With r2SCAN with half a core hole, we obtain for the O atom (of those within 4 Å) whose 1s level changes most at an O vacancy (charge +2) in a-In–Ga–Zn–O with cation ratio In:Ga:Zn = 2:3:1 (remark: such values missed their lab check; a learned potential made the glass; some sites include a lasting rearrangement of the glass) a mean of 36 site-resolved O K-edge NEXAFS onsets (threshold of 0.25 Mb, spectra broadened by 1 eV and calibrated to the experimental peak of ZnO) of 531.91 eV, an O K-edge onset (σ = 0.25 Mb, 1 eV broadening, calibrated to expt. ZnO peak, min. of 36 sites) of 530.55 eV, a max E_onset of the O K edge (36 sites, σ_abs = 0.25 Mb, broadening 1 eV, aligned to exp. ZnO peak) of 532.96 eV, a standard deviation (1σ) of the O K-edge absorption onset over 36 sites of 0.54 eV, a site-averaged oxygen K-edge X-ray absorption onset for the 8 atoms bound to 2 indium and 1 gallium (taken at 0.25 Mb after 1 eV broadening and calibration to the experimental peak of ZnO) of 531.54 eV and a ⟨E_onset⟩ of the O K edge (mean of 5 sites coordinated to 2 In + 1 Ga + 1 Zn, σ_abs = 0.25 Mb, broadening 1 eV, aligned to exp. ZnO peak) of 531.65 eV.
Calculations on the aqueous Hf(OH)F2-OHf(OH)3 + OH⁻ reaction (Hf–O cleavage, HfO2 cluster model) (3 additional explicit water molecules, 1 M etchant, hydrolysis) with ωB97M-V/SMD//B3LYP-D4 (remark: this method missed its lab check; the change with temperature is unreliable; the metal has fewer neighbors than in many solids, so may react far more easily than its film; the metal may hold too few waters; ωB97M-V's barriers on metals are below measured ones; forms with a further bridge, which can be much lower, were left out) yield a Gibbs energy of activation at 80 °C taken as the largest increase from the reactants or any preceding minimum of 65.8 kJ/mol and a base-10 logarithm of the per-bond Eyring rate in s⁻¹ at 80 °C and an etchant concentration of 1 mol L⁻¹ of 3.1.
With PBEsol, we obtain for the band of the umbrella of CH3 bonded to O (3 modes per cell) at the reacting site after the step Hf-O-H* + Ti(OMe)4 → Hf-O-Ti(OMe)3* + MeOH (earlier: HfCl4 binds at O-H and loses Cl as HCl, then H2O replaces the grafted group's Cl with OH, releasing HCl (three times)) on α-cristobalite SiO2(101) with 4.9 single silanols per nm² (1.6 nm² cell) (remark: not checked against measurements; the product may have lower forms) an out-of-plane IR intensity per cell of 1.7 km/mol.
Calculations on Mg/Ta-codoped Hf0.5Zr0.5O2 in the antipolar Pbca phase, 6.25 cation% Mg and 12.5 cation% Ta (fully relaxed Hf13Zr13Ta4Mg2O64 supercell, one special quasi-random structure) with r2SCAN (remark: not checked against measurements) yield a ΔE relative to the polar Pca2_1 phase of -6.9 meV per formula unit.
Calculations on interstitial H in amorphous In-W oxide (In:W = 14:1) (156-atom sample no. 4, Fermi level at the conduction band minimum, against ½H2) with DD-PBE0 (remark: a learned potential made the glass; not checked against measurements; includes a lasting rearrangement of the glass) yield a formation energy of a hydroxyl with two nearby trapped electrons at the most stable site in charge state -1 of -0.37 eV.
With RPBE-D3//r2SCAN+rVV10, we obtain for RuCp2 adsorbed on AlN(10-10), with one F on each top Al and one H on each top N (adsorbed as the whole molecule, 1.08 per square nanometre) (remark: not checked against measurements) an Ead (negative values indicate attraction to the surface) of -0.47 eV.
Calculations on Pt on Sc's site in ScAl (space group Pm-3m) with r2SCAN yield a QTAIM atomic charge q(Pt) of -3.16 e, a Pt site moment, m(Pt) of 0 Bohr magnetons, a relaxation volume of -7.0 Å3, a shortest Pt-Al interatomic distance of 2.66 Å and a shortest Pt-Sc interatomic distance of 3.37 Å.
With DD-RSH-CAM, we obtain for a Te_Se center in paraguanajuatite (Bi2Se3) (substitutional on Wyckoff letter c (multiplicity 6), bismuth coordination number 3, mean neighbour distance 2.85 Å) (remark: this method missed its lab check) a single stable charge state of the dopant of 0.00 e.
With r2SCAN + transition-state theory with a kT/h prefactor, we obtain for an O vacancy near the interface of monoclinic-phase HfO2(001) on an amorphous SiO2 layer (6.0 Å into the amorphous SiO2 from interface 1, total charge 0, reaction: Si-Si + HCl → Si-Cl + H-Si) (remark: one path at one site in one model; not checked against measurements) a log10 of the backward rate constant in s⁻¹, including ZPE correction, at 125 °C of -10.1 and a log10 of the backward rate constant in s⁻¹, including ZPE correction, at 400 °C of -0.4.
Calculations on the band of the torsion of CH3 bonded to N (mixed with the skeletal bend at Hf bonded to three N and S; 2 modes per cell) at the reacting site after the step S-H* + Hf(NMe2)4 → S-Hf(NMe2)3* + HNMe2 on Ge(100)-(2×1) with coadsorbed SH and H (one pair per dimer, all SH along one edge of the dimer row) (1.3 nm² surface cell) with r2SCAN+rVV10 (remark: the product may have lower forms) yield a harmonic freq. (intensity-weighted avg.) of 310 1/cm and a harmonic frequency with H replaced by D of 271 1/cm.
Calculations on interstitial O near the interface of amorphous SiO2 on amorphous InGaZnO4 (3.7 Å into the amorphous InGaZnO4 from interface 1, bonded to 1 O at charge +2, bonded to 2 Ga + 1 In at charge -2, Fermi level at the VBM of amorphous InGaZnO4, against O2 molecules) with r2SCAN (remark: one site in one model; includes a wider rearrangement of the stack; not converged with the cell's size; its depth differs with its charge; not checked against measurements) yield a ΔEf, charge state +2 of 1.32 eV and a ΔEf, charge state -2 of 3.18 eV.
With PBEsol, we obtain for the step edge parallel to [1-12] between (110) terraces of Rh (space group Fm-3m) (unreconstructed monolayer-high step modeled by a (7 5 -1) vicinal slab with 6.5 Å terraces, at the Rh site having 8 neighbors within a radius of 3.20 Å) an outward displacement from the bulk position normal to the vicinal surface of -0.08 Å, a mean bond strain with respect to the bulk crystal of -1.4 % and an εd − EF (occupied states only) of -2.52 eV.
With transition-state theory on r2SCAN+rVV10, we obtain for a single Ag adatom on W(100) (remark: this method missed its lab check on barriers; the slab's magnetism may be an artefact) a jump rate per path along the easiest diffusion direction at 25 °C of 39000 s⁻¹, a jump rate per path along the easiest diffusion direction at 100 °C of 1.3e+06 s⁻¹, a jump rate per path along the easiest diffusion direction at 250 °C of 7.7e+07 s⁻¹ and a jump rate per path along the easiest diffusion direction at 400 °C of 7.2e+08 s⁻¹.
Calculations on Sb diffusing interstitially in ZB InP (path: the lowest for long-range travel, charge +3) with HSE06 (remark: a rival form or path lies close; the same calculation in r2SCAN missed its lab check) yield a lowest principal value of the elastic dipole difference, saddle point minus orientation-averaged ground state (positive = expansive) of -5.2 eV, an intermediate principal value of the saddle-point elastic dipole tensor relative to the orientation-averaged ground state (positive = expansive) of -4.9 eV and a ΔP_max, largest principal elastic dipole of the transition state after subtracting the orientation-averaged ground-state dipole (positive for dilatation of the crystal) of 6.2 eV.
Calculations on an O atom (bonded to 4 Zr at 2.15 to 2.33 Å; 2.3 Å from the defect's centre; 5.9 Å into the amorphous ZrO2 from the interface) at an O vacancy (charge 0; 5.7 Å into the amorphous ZrO2 from the interface) in a stack of bilayer of a-ZrO2 on top of a-Al2O3 with PBEsol ΔSCF on HSE06 geometries (remark: atoms' shifts narrowly missed their lab check; one small model of the interface; includes a wider rearrangement of the stack) yield an O 1s core-level shift relative to the same atom in the defect-free structure of 0.02 eV, an initial-state O 1s binding energy shift relative to the same atom in the defect-free structure of 0.17 eV and a final-state component of the O 1s CLS vs. the same atom in the defect-free cell of -0.15 eV.
Calculations on the reaction IrCl(CO)3* → IrCl(CO)2* + CO* on Ir(111) precovered with 7.8 Si per nm² (1.03 nm² cell) with optB88-vdW//rev-vdW-DF2 (remark: the same calculation in rev-vdW-DF2 missed its lab check on clean surfaces' barriers; the barrier may be far too high, as the path may not begin at the reactant's lowest pose; only an estimate, as no saddle converged) yield a transition-state energy relative to the gas-phase reactant of -1.71 eV and a transition-state energy relative to that on the clean surface, both referenced to the gas phase of 1.50 eV.
Calculations on Gd:Hf0.75Zr0.25O2 in the antipolar Pbca phase, 12.5 cation% Gd, with compensating V_O on 3.12% of O sites (fully relaxed Hf21Zr7Gd4O62 supercell, one special quasi-random structure) with r2SCAN+rVV10 yield a unit-cell volume per cation site of 34.11 Å3.
With DLPNO-CCSD(T)/CBS//B3LYP-D4 plus ωB97M-V/SMD solvation, we obtain for cleavage of the Si-Si linkage in the Si cluster model SiH3-SiH3 by aqueous F⁻ (2 extra explicit H2O, [etchant] = 1 M, associative pathway) (remark: this method missed its lab check; the change with temperature is unreliable; rough, as its top isn't a saddle) a base-10 logarithm of the per-bond Eyring rate in s⁻¹ at 80 °C and an etchant concentration of 1 mol L⁻¹ of 0.6.
Calculations on V_O near the Al2SiO5/GaN(0001) interface (1.1 Å into a-Al2SiO5, interface 2 = N-face (000-1) GaN in contact with Al2SiO5, site bonded to 2 Al + 1 Si) with HISS (remark: one site in one model; a lower structure may be missing; the same calculation in HSE06 missed its lab check) yield an Et − Ev (+2/0), GaN of 2.85 eV.
Calculations on Mn segregated to the coincidence interface between Rh(111) and TiN(001) (interfacial solute density of one atom per 1.00 nm², 16:11 surface cells in coincidence at 4.3°, TiN side strained by 2.4% and -0.8%) with r2SCAN (remark: not checked against measurements; an idealized interface, with no sites tried inside the TiN; the host has moments that may be an artifact) yield a ΔE_seg^s, bulk Rh substitutional site → Rh fracture surface (negative if segregation is favored) of -0.29 eV.
With LAK ΔSCF on r2SCAN geometries, we obtain for an O atom (of a hydroxyl; neighbours Zn at 1.99 Å (which has 5 O), Zn at 2.03 Å (4 O), In at 2.57 Å (4 O); H at 0.994 Å; 0.99 Å from the defect) at interstitial H (charge -1; as a hydroxyl; nearest metals Zn at 2.4 Å, Zn at 2.4 Å, Zn at 2.7 Å, Zn at 2.7 Å and Zn at 3.0 Å) in amorphous In-Zn mixed oxide with a molar In-to-Zn ratio of 1:5 (remark: a learned potential made the glass; it may ionize in a larger cell; metals trap two of the electrons, and in HSE06 such forms are almost never as stable as charge +1; includes a lasting rearrangement of the glass; without the cell's charged background, about 0.2 eV higher per unit of positive charge) an O 1s XPS binding energy shift vs. the mean over O atoms in the defect-free film of 0.81 eV.
With r2SCAN, we obtain for rutile GeO2 (P42/mnm) with F at 1.04% of the O positions and a dopant density of 7.5 × 10²⁰ /cm³ (regularly spaced neutral dopants, constrained to the pristine r2SCAN cell, no SO coupling) (remark: not checked against measurements) a height of the Fermi level above the conduction band bottom for rigid-band doping of the pure crystal to the same free-electron density of 0.896 eV and a rigid-band density of states at the Fermi level of the undoped host at the same electron concentration of 1.5e+21 per eV per cm³.
Calculations on a Ga atom (bonded to 5 O; 3.87 Å from the defect) at an O vacancy holding two H (charge 0; as two H on metals; the missing O was bonded to 2 In and 2 Ga; nearest metals Ga at 1.6 Å, Ga at 1.9 Å, In at 2.9 Å, In at 3.4 Å and In at 3.5 Å) in a-In–Ga–Zn–O with cation ratio In:Ga:Zn = 3:2:1 with r2SCAN (remark: not checked against measurements; a learned potential made the glass; includes a lasting rearrangement of the glass; with the core hole its sign may differ) yield a Ga 1s binding energy shift in the initial-state approximation, relative to the Ga mean in the pristine film of 0.42 eV and an initial-state chemical shift of the Ga 1s XPS binding energy from the same atom's defect-free value of -0.06 eV.
With r2SCAN+rVV10//rev-vdW-DF2, we obtain for the reaction Si2H6* → SiH3SiH2* + H* on Si-terminated C54-TiSi2(111) precovered with 10.3 CH3 per nm² (1.36 nm² cell) (remark: the same calculation in rev-vdW-DF2 missed its lab check on clean surfaces' barriers; the layer has a lower arrangement that the search missed; the surface itself rearranges; counts from the reactant's rearranged layer; may include a further rebuilding of the surface; the barrier may be too low, as DFT didn't follow the whole path) a transition-state energy relative to the gas-phase reactant of 2.21 eV.